Calculated properties

formula & case & method & remark & core-level B 1s binding-energy shift (relative to the perfect crystal) [eV] & initial-state part of the B 1s shift (relative to the perfect crystal) [eV] & final-state (screening) part of the B 1s shift (relative to the perfect crystal) [eV] \\
\hline
c-BN & H$_{\mathrm{i}}$, charge -1, atom: B with 1 H at 1.18 Å and 4 N at 1.57 to 1.98 Å, 1.2 Å from the defect & r²SCAN ΔSCF & such values missed their lab check, which had only other elements & -1.77 & -1.34 & -0.43 \\